Simulation summary

Gd2BeO4 [No. 62] by HSE06 -> net magnetic moment μ 0.00 μB/atom
Li2LuSiN3 [No. 12] by r2SCAN -> net magnetic moment μ 0.00 μB/atom
HfVSi [Pnma] by PBEsol -> net magnetic moment μ 0.00 μB/atom
AcOBr [P4/nmm] by r²SCAN+rVV10 -> net magnetic moment μ 0.00 μB/atom
Cu2Zn5BeAl2Se4S6 [No. 5] by HSE06 -> net magnetic moment μ 0.00 μB/atom
Ba2ZrTeO6 [No. 160] by r2SCAN -> net magnetic moment μ 0.00 μB/atom
BaLaSb [P4/nmm] by r²SCAN+rVV10 (remark: the magnetic order is undecided) -> net magnetic moment μ 0.50 μB/atom
Sn7H [P-3m1] by r²SCAN+rVV10 -> net magnetic moment μ 0.00 μB/atom
ZrTi2N3 [No. 70] by r2SCAN -> net magnetic moment μ 0.00 μB/atom
LaHf2N3 [No. 194] by r2SCAN -> net magnetic moment μ 0.00 μB/atom
Rb2CaHfO4 [No. 13] by r2SCAN -> net magnetic moment μ 0.00 μB/atom
Hf2Sb2N [No. 164] by revTPSS -> net magnetic moment μ 0.00 μB/atom
Mg12GeAs3N4 [No. 229] by r2SCAN -> net magnetic moment μ 0.00 μB/atom
CaTeF6 [No. 160] by r²SCAN0 -> net magnetic moment μ 0.00 μB/atom
CaRh3Be2 [No. 191] by r2SCAN -> net magnetic moment μ 0.00 μB/atom
Cu17S8 [P2] by r²SCAN+rVV10 -> net magnetic moment μ 0.00 μB/atom
Hf2Zr4Ru5Pt2 [No. 139] by r2SCAN -> net magnetic moment μ 0.00 μB/atom
Tl2Sc6N3S2 [No. 164] by r2SCAN -> net magnetic moment μ 0.00 μB/atom
AlMo(PO4)3 [No. 148] by r2SCAN -> net magnetic moment μ 0.00 μB/atom
double perovskite Ba2CoMoO6 by r²SCAN+U -> net magnetic moment μ 0.00 μB/atom
Cs8(SH)4(SeH)3F [No. 6] by r²SCAN+rVV10 -> net magnetic moment μ 0.00 μB/atom
ZnBeGeSiN4 [Pc] by HSE06 -> net magnetic moment μ 0.00 μB/atom
Y5Sn4 [No. 62] by r2SCAN -> net magnetic moment μ 0.00 μB/atom
AuTaS3 [Cmcm] by r2SCAN -> net magnetic moment μ 0.00 μB/atom
Na8Ta2WSe12 [No. 9] by r²SCAN+rVV10 -> net magnetic moment μ 0.00 μB/atom
Nb2Ru [No. 164] by r2SCAN -> net magnetic moment μ 0.00 μB/atom
KBaWN3 [No. 64] by HSE06 -> net magnetic moment μ 0.00 μB/atom
RbK2TmV2O8 [No. 164] by r2SCAN (remark: 4f moments left out) -> net magnetic moment μ 0.00 μB/atom
Sr12Mg2ZrAs8Te4 [No. 3] by HSEsol -> net magnetic moment μ 0.00 μB/atom
LiTlZnO3 [No. 20] by r²SCAN+rVV10 -> net magnetic moment μ 0.00 μB/atom
AlTi3O6 [R-3] by r2SCAN -> net magnetic moment μ 0.00 μB/atom
Mg2Si3O8 [No. 12] by r2SCAN -> net magnetic moment μ 0.00 μB/atom